First-principles data

With r2SCAN-D4//ωB97X-D3(BJ), we obtain for the unimolecular decomposition of SnF(NH2)2(g) to Sn(NH2)2(g) and F(g) (remark: not checked against measurements) a bond dissociation energy at 0 K of 3.36 eV.

With r2SCAN-D4/SMD//B3LYP-D4, we obtain for aqueous H2O2 oxidation of the Si-Ge bond in a Si(OSiH3)2(GeH3)-GeH3 cluster representing SiGe with a native oxide layer (3 additional explicit water molecules, 1 M etchant, stepwise oxidation) (remark: this method missed its lab check) a Gibbs energy of the reactant complex relative to the separated reactants (25 °C) of 29.2 kJ/mol, a Gibbs energy of the intermediate relative to the separated reactants (adduct, 25 °C) of 59.6 kJ/mol, a Gibbs energy of the second transition state relative to the separated reactants (Ge-O forms, Si-Ge breaks, O-O breaks and 2 H transfers, 25 °C) of 57.1 kJ/mol and a Gibbs energy of the product complex relative to the separated reactants (25 °C) of -439.7 kJ/mol.

With RPBE//rev-vdW-DF2, we obtain for RhCl3(ads) → RhCl2(ads) + Cl(ads) on the Rh(111) surface (remark: this method puts whole depositions too far uphill) a reaction energy (each species adsorbed separately) of -0.26 eV.

With ωB97M-V//ωB97X-D3(BJ), we obtain for gaseous NbCl2⁻ (anion of: niobium dichloride) (remark: a ground state's spin is unsure) a ground-state spin multiplicity of 3.

Calculations on an N atom (in N2; bonded to N, and to Ir of the surface) of reacted N2O (split into N2 (on Ir) and O (on Ir)) on clean Ir(111) surface (0.98 nm⁻² coverage) with PBEsol ΔSCF on r2SCAN+rVV10 geometries (remark: other products may be lower) yield a core-level N 1s binding energy (from the Fermi level, calibrated to one measured line) of 400.60 eV.

Calculations on CF3COOH adsorbed on bare α-MoO3(010) (coverage 0.77 per nm², intact) with rev-vdW-DF2//r2SCAN+rVV10 (remark: not checked against measurements) yield an adsorption energy (negative if bound) of -0.37 eV.

Calculations on a regular Si-O bond near the interface of amorphous SiO2 on amorphous InGaZnO4 (model 2) (2.1 Å into the amorphous SiO2 from interface 1, total charge 0, reaction: Si-O + a free H atom → Si• + H-O) with r2SCAN+rVV10 (remark: one path at one site in one model; an end point may not be fully relaxed; a higher saddle may be missing; more than one step, with one saddle converged; the path dips below its end; not checked against measurements) yield a reverse barrier of 0.43 eV.

With DFT (r2SCAN), we obtain for the Σ3 (111)[1-10] symmetric tilt grain boundary in CsCl-type IrAl (remark: not checked against measurements) a grain boundary energy of 1.556 J/m² and an excess volume per area of 0.63 Å.

Calculations on dissociative ionization of gaseous HfF(OH)2 into Hf(OH)2 + F⁺ + 2 e⁻ by electron impact with ωB97M-V//ωB97X-D3(BJ) (remark: not checked against measurements) yield a thermochemical threshold energy at 0 K of 23.99 eV.

With DFT (r2SCAN), we obtain for an O atom (bonded to 3 In; 2.00 Å from the defect) at an O vacancy (charge +2; the missing O was bonded to 4 In; nearest metals In at 2.2 Å, In at 2.4 Å, In at 2.4 Å, In at 2.7 Å and In at 4.0 Å) in amorphous In2O3 (remark: such values missed their lab check; a learned potential made the glass) a quadrupole coupling C_Q of ¹⁷O of 4.10 MHz and a field-gradient asymmetry η of 0.33.

Calculations on a Ga atom (bonded to 4 O; 3.64 Å from the defect) at an O vacancy (charge +2; the missing O was bonded to 2 In and 1 Ga; nearest metals In at 2.1 Å, In at 2.4 Å, Ga at 2.6 Å, Ga at 3.6 Å and In at 3.7 Å) in amorphous In-Ga oxide (In:Ga = 1:1) with DFT (r2SCAN) (remark: such values missed their lab check; a learned potential made the glass; includes a lasting rearrangement of the glass) yield a quadrupole coupling C_Q of ⁷¹Ga of -8.0 MHz and a field-gradient asymmetry η of 0.80.

Calculations on tantalum replacing zirconium (Ta_Zr) in m-ZrO2 (using elemental reference phases for the atomic chemical potentials) with hybrid DFT (HSE06) (remark: a lower state may be missing; a hybrid suits this metal reservoir poorly; not checked against measurements) yield a formation energy with Fermi level in mid gap of 1.26 eV, a most stable charge with Fermi level in mid gap of 1 e, a formation energy with Fermi level at valence band top (charge +1) of -1.37 eV, a formation energy with Fermi level at valence band top (charge 0) of 3.26 eV and a formation energy with Fermi level at valence band top (charge -1) of 8.28 eV.

With scalar-relativistic PBE0, we obtain for a neutral Hg atom interacting with a neutral Bi atom in vacuum (lowest state found, E(AB) − E(A) − E(B)) (remark: not checked against measurements) an interaction energy (1 Å apart) of 428.9 eV and an interaction energy (1.1 Å apart) of 276.0 eV.

With DFT-PBEsol, we obtain for polar orthorhombic (Pca21) ZrO2 with La on 12.5% of the cation sites and compensating vacancies on 3.12% of the O sites ((001) film at 0% biaxial strain, one quasi-random Zr28La4O62 cell, single domain, axis 1 the long one and 3 along the polarization as counted from fluorite) (remark: not checked against measurements; the polar phase is strongly distorted) a piezoelectric constant d33,f of a clamped film (along its normal) of -0.50 pm/V.

Calculations on a neutral Cr atom interacting with a neutral Sr atom in vacuum (lowest-lying state found, unrestricted orbitals) with scalar-relativistic r2SCAN yield an expectation value of S² (2 Å apart) of 6.41, an expectation value of S² (2.2 Å apart) of 6.71, an expectation value of S² (2.4 Å apart) of 12.06, an expectation value of S² (2.6 Å apart) of 12.04 and an expectation value of S² (2.8 Å apart) of 12.04.

With ωB97M-V//ωB97X-D3(BJ), we obtain for RuO2(OH)⁻(g) → RuO2(g) + OH⁻(g) (remark: not checked against measurements) a dissociation energy at 0 K of 4.23 eV.